First-principles data

InNbS3 (P2_1/m), fixed AuNbS3 cell | r2SCAN+rVV10 | density of states within about 0.2 eV of the Fermi level 0.305 states/eV per atom
NiCuAl (Imma), under 4.5 GPa | r2SCAN | density of states within about 0.2 eV of the Fermi level 0.472 states/eV per atom
Ag3SH2 (Immm), fixed Ag3SF2 cell | r2SCAN | density of states within about 0.2 eV of the Fermi level 0.292 states/eV per atom
CaLaIrAu (Amm2) | vdW-DF-cx | density of states within about 0.2 eV of the Fermi level 0.507 states/eV per atom | mean Fermi velocity 4.605 10⁵ m/s
KAgCl3 (R-3c), started as R-3c | SCAN+rVV10 | density of states within about 0.2 eV of the Fermi level 0.259 states/eV per atom
PdS2 (Pnnm) | mBEEF | density of states within about 0.2 eV of the Fermi level 0.484 states/eV per atom
h-W2N3, under uniaxial strain of +3.6% in the [0001] direction, other dimensions fixed | HSE06+D3(BJ) | density of states within about 0.2 eV of the Fermi level 0.276 states/eV per atom | energy relative to the unstrained cell 5.272 meV/atom | uniaxial stress, positive in tension 3.623 GPa
AlBSb2 (R3m) | PBEsol | density of states within about 0.2 eV of the Fermi level 0.059 states/eV per atom
V2CuGe (Ama2) | r2SCAN-L (remark: doubtful) | density of states within about 0.2 eV of the Fermi level 0.882 states/eV per atom
Zr2Si (I4/mcm), -0.75% uniaxial strain along [001] | HSE06 | density of states within about 0.2 eV of the Fermi level 0.256 states/eV per atom
FeNiAl2 (P4/mmm) | r2SCAN | density of states within about 0.2 eV of the Fermi level 0.472 states/eV per atom | mean Fermi velocity 3.723 10⁵ m/s
Fe2Sn (P63/mmc) | AM05 | density of states within about 0.2 eV of the Fermi level 1.017 states/eV per atom | spin polarisation near the Fermi level -56.28 % | largest spin moment on one atom 2.485 μB
Li2ScRuO6 (Fm-3m) | r2SCAN | density of states within about 0.2 eV of the Fermi level 0.318 states/eV per atom
YCoAlGa (Cmc2_1) | HSE06 | density of states within about 0.2 eV of the Fermi level 0.549 states/eV per atom
NiAuAg3In (P-6m2), fixed NiAuCu3In cell | r2SCAN | density of states within about 0.2 eV of the Fermi level 0.306 states/eV per atom
RhAlCu2 (Pmm2), (001) biaxial strain, ε∥ = -3%, ε⊥ = 0 | LAK | density of states within about 0.2 eV of the Fermi level 0.359 states/eV per atom
GaCoF6 (R-3) | LDA+U (remark: doubtful: the run may have ended in a false, metastable or unconverged electronic or spin state) | density of states within about 0.2 eV of the Fermi level 0.629 states/eV per atom
Rh2CuAl3 (P4/mmm) | WC | density of states within about 0.2 eV of the Fermi level 0.242 states/eV per atom
Ca2MnO4 (I4/mmm) | LDA (remark: not the ground state) | density of states within about 0.2 eV of the Fermi level 0.261 states/eV per atom | spin polarisation near the Fermi level 91.19 % | largest spin moment on one atom 2.488 μB [expt.: ordered moment = 2 μB (tetragonal, for Mn, 4.2 K)]
Rh4Co5Ni (P-6m2) | BEEF-vdW | density of states within about 0.2 eV of the Fermi level 1.250 states/eV per atom | spin polarisation near the Fermi level -14.61 % | largest spin moment on one atom 1.779 μB
KMnAs (P4/nmm), under 4.5 GPa | LDA | density of states within about 0.2 eV of the Fermi level 0.537 states/eV per atom | spin polarisation near the Fermi level 21.42 % | largest spin moment on one atom 1.478 μB
EuMg5 (P6/mmm) | PBEsol (remark: doubtful) | density of states within about 0.2 eV of the Fermi level 1.201 states/eV per atom
IrCoSi (P4/nmm) | vdW-DF-C09 | density of states within about 0.2 eV of the Fermi level 1.169 states/eV per atom
SrAg6Sn2 (P4/mmm) | rev-vdW-DF2 | density of states within about 0.2 eV of the Fermi level 0.297 states/eV per atom